{"compound": "wurtzite GaN co-doped with Be (12.5% of cation sites) and Ge (12.5% of cation sites)", "system": "zero stress, one Ga36Be6Ge6N48 special quasirandom structure (SQS)", "method": "HSE06", "remark": "this method missed its lab check", "calculated band gap (counting any defect levels) [eV]": 2.92}
{"compound": "reaction ZrCp2Cl2* + SiH3* → ZrCp2Cl* + SiH3Cl* on Si-terminated ZrSi2(021) (axes c < a < b)", "method": "rev-vdW-DF2", "remark": "the barrier may be far too high, as the path may not begin at the reactant's lowest pose", "Zr-Cl distance in the transition state (breaking bond) [Å]": 3.38, "Cl-Si distance in the transition state (forming bond) [Å]": 2.25, "magnitude of the transition state's imaginary frequency (rigid slab) [cm-1]": 73, "net Bader charge on the adsorbate in the transition state [e]": 0.00, "zero-point correction to the forward barrier [eV]": -0.02}
{"compound": "(0001) surface of β-Si3N4 with OH and NH coverages of 6.0 and 6.0 nm⁻²", "system": "ordered monolayer of the silanetriol C11H24O3Si (O-H* + R-Si(OH)3 → O-Si(OH)2R* + H2O, R = undec-10-enyl), 2 molecules/nm², 1 per cell", "method": "optB88-vdW on rev-vdW-DF2 geometries", "remark": "not checked against measurements; the silanes aren't cross-linked; the uncoated surface has a lower, rebuilt form", "reaction energy per molecule (from the uncoated surface and the gas, negative if favourable) [eV]": -1.86}
{"compound": "H at an interstitial site in amorphous In-Ge oxide (In:Ge = 5:1 at. ratio)", "method": "HISS", "remark": "a learned potential made the glass; not checked against measurements; only 5 of 18 sites gave a value; in r2SCAN it would probably ionise first at some sites", "standard deviation over sites of the lowest single-hop barrier (charge -1, from H on metal to a hydroxyl) [eV]": 0.33}
{"compound": "Pd2In", "space_group": "Pnma, no. 62", "method": "r2SCAN + SOC", "remark": "not checked against measurements", "Fermi surface area summed over both spins [Å⁻²]": 23.5, "mean Fermi velocity [×10⁵ m/s]": 7.15, "density of states at the Fermi level [states/(eV atom)]": 0.409}
{"compound": "gas-phase reaction Mo(MeCp)(CO)2(NO) + SiH(OSiH3)3 → MoH(CO)2(NO) + Si(OSiH3)3(cyclo[C(CH3)CHCHCHCH])", "system": "second reactant: a molecular model of a hydride; surface modeled: silica", "method": "r2SCAN-D4//ωB97X-D3(BJ)", "remark": "not checked against measurements", "reaction enthalpy at 298 K [kJ/mol]": 291.5}
{"compound": "SiH3SiH2 adsorbed on Si-terminated IrSi(011) (axes b < a < c) precovered with 4.4 PF3 per nm²", "system": "surface cell area 1.57 nm²", "method": "rev-vdW-DF2", "remark": "this method missed its lab check on clean surfaces; the surface itself rearranges; a bond is so stretched that an adsorbate may be little more than its pieces; an adsorbate has partly split", "change in adsorption energy from the clean surface (positive if weaker) [eV]": 1.55}
{"compound": "gaseous YCl2(OtBu)", "system": "name: (tert-butoxo)dichloroyttrium", "method": "binary-encounter-Bethe (BEB) theory on G0W0 levels//ωB97X-D3(BJ)", "remark": "not checked against measurements", "total electron-impact ionization cross section at 12 eV [Å²]": 0.537, "total electron-impact ionization cross section at 15 eV [Å²]": 3.56, "total electron-impact ionization cross section at 20 eV [Å²]": 9.27, "total electron-impact ionization cross section at 30 eV [Å²]": 17.0, "total electron-impact ionization cross section at 50 eV [Å²]": 23.2, "total electron-impact ionization cross section at 70 eV [Å²]": 24.5}
{"compound": "Rh2Si", "space_group": "Pnma, no. 62", "system": "pair made of an interstitial carbon atom and a vacant rhodium site, vacancy at the Rh 4c site, NN shell Si at 2.39 Å", "method": "r2SCAN + defect scattering theory", "remark": "not checked against measurements", "residual resistivity in the dilute limit (averaged over directions) [μΩ cm per at.%]": 64.6, "residual resistivity in the dilute limit (along a) [μΩ cm per at.%]": 71.0, "residual resistivity in the dilute limit (along b) [μΩ cm per at.%]": 72.5, "residual resistivity in the dilute limit (along c) [μΩ cm per at.%]": 50.4}
{"compound": "pristine W(110)", "system": "Co atom (in C5H5Co; bonded to 5 C, and to 4 W of the surface) of the adsorbed product of the step CoCp2 → Co(C5H5)* + C5H5*, θ = 0.88 nm⁻²", "method": "RPBE ΔSCF on r2SCAN+rVV10 geometries", "remark": "its lab check passed, but had no case like this; its calibration, in a metal, may not carry over; the product may have lower forms; less sure for a transition metal in a compound", "core-level Co 2p3/2 binding energy (from the Fermi level, calibrated to one measured line) [eV]": 778.71}
{"compound": "GaN", "system": "pair made of an iron atom occupying a gallium lattice site and a magnesium atom occupying a gallium lattice site, charge 0, spin 2, about Cs symmetry, nucleus: Ga with 4 N at 1.94 to 1.97 Å, 3.2 Å from the atom with the most spin, mean of 2 alike", "method": "HSE06", "remark": "the isotropic part lacks core polarization", "isotropic ⁶⁹Ga hyperfine coupling a [MHz]": 11.1, "axial ⁶⁹Ga hyperfine coupling b (A∥ = a + 2b) [MHz]": 1.21}
{"compound": "(0001)-oriented LaF3 surface", "system": "ligand transfer F* + AlCl2(CH3) → Cl* + AlFCl(CH3), which hands Cl to a top La atom (originally bonded to 9 F), 1.33 nm² surface cell", "method": "HSE06-D3(BJ)//r2SCAN+rVV10", "remark": "r2SCAN+rVV10 missed its lab check on barriers; a higher saddle may lie on the way; a lower path may exist; other bonds change too", "activation barrier (from the adsorbed state) [eV]": 0.88, "transition-state energy (relative to the separated reactants) [eV]": -1.44, "reverse barrier (from the adsorbed products) [eV]": 1.47, "overall barrier (largest rise from any state to a later one, desorption included) [eV]": 2.49}
{"compound": "non-crystalline SiO2 with free OH at an areal density of 1.4 nm⁻²", "system": "etch step (*O)2Si(OH)2 + H2O(g) + H2O(g) → (*O)Si(OH)3 + *OH + H2O(g) (H2O breaking the Si-O back bond, with a second H2O as the proton's relay; once the site has reacted with 1 H2O), initial coordination shell of the reacting Si: 4 O at 1.61, 1.63, 1.63 and 1.64 Å, scissile bond 1.61 Å, supercell area 1.45 nm²", "method": "HSE06-D3(BJ)//r2SCAN+rVV10 with a ωB97M-V cluster correction", "remark": "not checked against measurements; a better way to the gas may need less; one patch of a glass that a learned potential made; one site of one small amorphous model; the surface is metastable, as it has a lower form", "desorption energy of the gaseous product [eV]": 0.42}
{"compound": "otherwise clean GaP(110)", "system": "reaction AsH3(g) + CH3* → AsH2* + CH4(g) (exchange with a surface group; the molecule's H atom bonds to the surface group's C atom, and the rest of the molecule stays on the surface) at a surface Ga atom, next to one H-capped P atom, supercell area 1.25 nm²", "method": "HSE06-D3(BJ)//r2SCAN+rVV10", "remark": "not checked against measurements", "activation barrier (from the adsorbed state) [eV]": 1.07, "transition-state energy (relative to the separated reactants) [eV]": 0.08, "reverse barrier (from the adsorbed products) [eV]": 1.35}
{"compound": "splitting of the silicon model compound Si(SiH3)F2-SiH3 at the Si-Si bond by the F⁻ anion in water", "system": "cluster-continuum, 1 added explicit waters, etchant at 1 M, addition–elimination via an adduct", "method": "ωB97M-V/C-PCM//B3LYP-D4", "remark": "this method missed its lab check; no saddle was found, so a constrained structure stands in for it; with so few waters the separated reactants lie too high, so the etchant seems too reactive", "Gibbs energy of the third transition state relative to the separated reactants (Si-O forms and H transfer, 25 °C) [kJ/mol]": 5.2}
{"compound": "Zr at the Σ5 (001) twist grain boundary in bcc Mo", "system": "substituting for Mo 1.7 Å from the boundary plane, one solute atom per 0.99 nm²", "method": "r2SCAN", "remark": "this method missed its lab check", "segregation energy from a substitutional site in bulk Mo (negative if bound) [eV]": -0.37}
{"compound": "cadmium-doped 4H-SiC (P6_3mc) containing 1.3×10²¹ cm⁻³ of substitutional Cd_C (2.78% of that sublattice)", "system": "neutral dopant in a periodic supercell, hexagonal site with 4 Si neighbors, undoped r2SCAN lattice parameters, 3m site symmetry, without SOC", "method": "TASK on r2SCAN geometries", "remark": "not checked against measurements; another form is close in energy, and other methods may prefer it", "calculated change in the band gap on doping (between the host-like band edges) [eV]": 0.250}
{"compound": "adsorbate-free (-111) face of monoclinic-phase HfO2", "system": "band of the antisymmetric C-H stretch of CH3 bonded to Si (3 modes per cell) at the reacting site after the step SiMe2(NMe2)2 → SiMe2(NMe2)* + NMe2*, cell area 1.3 nm²", "method": "PBEsol", "remark": "the product may have lower forms", "mean length of the stretching bonds [Å]": 1.103}
{"compound": "polar o-phase of ZrO2 (Pca2₁)", "system": "(101)-oriented film, +3% biaxial strain", "method": "HSE06 on r2SCAN+rVV10 geometries", "remark": "not checked against measurements", "calculated band gap [eV]": 5.41}
{"compound": "amorphous phase of In-Ga-Zn-O with 3:1:1 cation stoichiometry", "system": "O atom (bonded to 2 In and 2 Zn; 2.52 Å from the defect) at an O vacancy with one H 2.2 Å away (charge -1; as H on metal; the missing O was bonded to 2 In and 1 Zn; the metals nearest to the vacant site are In at 1.6 Å, Zn at 1.7 Å, In at 2.4 Å, Ga at 3.3 Å and In at 3.5 Å)", "method": "r2SCAN", "remark": "such values missed their lab check; a learned potential made the glass; it may ionize in a larger cell; metals trap two of the electrons, and in HSE06 such forms are almost never as stable as charge +1", "quadrupole coupling C_Q of ¹⁷O [MHz]": -1.75, "field-gradient asymmetry η": 0.53}
{"compound": "Si(100)-(2×1) passivated with one F per dimer atom (two per dimer)", "system": "etch step (*Si)SiF3 + Cl(g) → *Si• + SiClF3(g) (Cl• breaking the last Si-Si back bond; once the site has reacted with 2 F2), 1.18 nm² surface cell", "method": "r2SCAN+rVV10", "remark": "not checked against measurements; its electronic state is in doubt; without the halogen atom's spin-orbit coupling", "reaction energy (from the separated reactants to the adsorbed products, before desorption) [eV]": -2.85}
{"compound": "rutile GeO2", "space_group": "P42/mnm", "system": "Cu on Ge's site, net spin 2 μB at charge -1 and 1 μB at charge -2", "method": "r2SCAN", "mass-weighted displacement ΔQ between the charge states (-1/-2) [amu^½ Å]": 1.02, "largest displacement of an atom between the charge states (-1/-2) [Å]": 0.08}
{"compound": "RuCl2(CO)3* dissociation to RuCl(CO)3* + Cl* on CO/Ru(0001) with 7.9 CO species/nm²", "system": "surface cell area 1.02 nm²", "method": "harmonic transition-state theory on r2SCAN+rVV10//rev-vdW-DF2", "remark": "the same calculation in rev-vdW-DF2 missed its lab check on clean surfaces' barriers; may be too fast, as any rise to the separated fragments isn't counted", "log10 of the forward rate constant in s⁻¹ (200 °C)": 9.3, "log10 of the forward rate constant in s⁻¹ (300 °C)": 9.9, "log10 of the forward rate constant in s⁻¹ (400 °C)": 10.3, "log10 of the reaction probability per collision from the gas (300 °C, if the layer doesn't block it)": 0.0}
{"compound": "a shorted capacitor of polar (Pca21) Hf0.5Zr0.5O2 (111) between Ru(0001) electrodes", "system": "6 cation planes thick, ordered alloy, hcp Ru strained to fit the film, abrupt single-domain model, polarization counted from cubic fluorite, with Al in place of the metal of the electrode's first plane at its top interface, at the bottom electrode", "method": "TASK on r2SCAN+rVV10 geometries", "remark": "the same calculation in r2SCAN+rVV10 missed its lab check; includes any change in the interface's bonding", "change in the electron barrier on polarization switching (pointing away from the electrode minus toward it) [eV]": -0.32}